DFT results

DFT (PBEsol) predicts that monoclinic NbLa₂LiO₆ (#14) (uniaxial strain ε = +0.5% along [001]) has an electron effective mass of 2.05 m_e. r2SCAN+D4 predicts that monoclinic C₆H₄ClNO (#4) (remark: doubtful) has an electron effective mass of 4.20 m_e. LMBJ predicts that tetragonal SiGeO₄ (#82) (+1.8% [100]/[001] shear strain) has an electron effective mass of 0.75 m_e. DFT (PBEsol) predicts that Ge6SSe3Te2 (P3m1) (+1% biaxial strain in the (0001) plane) (remark: doubtful: the gap is so narrow that the bands may be inverted) has an electron effective mass of 0.12 m_e. hybrid DFT (HSE06) gives monoclinic NbLaBa₂O₆ (#12) an electron effective mass of 0.74 m_e. vdW-DF3-opt1 predicts that monoclinic Ag₃P₁₁ (#8) (under 3 GPa pressure) has an electron effective mass of 0.48 m_e. rVV10 predicts that triclinic C₄H₅N₃O₅ (#2) (under 1 GPa pressure) (remark: doubtful) has an electron effective mass of 5.39 m_e. r2SCAN+D3(BJ)-ATM predicts that CB4Cl6O (R3m) (at 1 GPa) (remark: doubtful) has an electron effective mass of 1.95 m_e. DFT (PBEsol) predicts that triclinic SiGe₃N₄O₂ (#1) (under biaxial strain of +1.5% in the (001) plane) has an electron effective mass of 0.37 m_e. DFT (r2SCAN) predicts that monoclinic Ag₂SiS₃ (#9) (with the lattice vectors of Ag₂GeS₃) has an electron effective mass of 0.23 m_e. PBEsol+D3(BJ) predicts that tetragonal AlGaZnS₄ (#82) (under biaxial strain of +2.4% in the (001) plane) has an electron effective mass of 0.24 m_e. DFT (LDA) gives chalcopyrite CuGaS2 (I-42d) (-0.75% uniaxial strain along [100]) an electron effective mass of 0.15 m_e. Experiment gives unstrained CuGaS2 (I-42d) an electron mass of 0.13 m_e (phase-shift-difference).